Simulation summary

CrRb3H6 (space group #225), (110)-oriented surface, thickness t = 6.2 Å; r²SCAN; electron affinity 0.97 eV
CaMgAsO4F (space group C2/c), Sb substituting for As, 1 in 4; DFT-LDA (remark: doubtful: it includes the strain energy of another functional's geometry); substitution energy 1.15 eV